Compound  Space group  Functional  Result
La4Te2Cl3  P-3m1, #164  r2SCAN+rVV10  crystallographic density D_x 5.59 g/cm^3; energy relative to competing phases 81 meV/atom; cohesive energy E_c 4.90 eV/atom; Fermi-level density of states 0.67 per eV per atom
HgMgO2  R-3m, #166  RPA on RPBE's orbitals, for r2SCAN+rVV10's lowest face  γ_RPA 0.54 J/m2
cubic ZrBaO3  Pm-3m, #221  the study of doping limits (r2SCAN, against HSE06's band edges)  p-type pinning level E_pin − E_VBM 0.88 eV; upper limit of the Fermi level under n-type doping, measured down from the CBM -0.67 eV
Ni2GaO2(BO3)  Pbam  r2SCAN+U  ΔH_f -1.92 eV/atom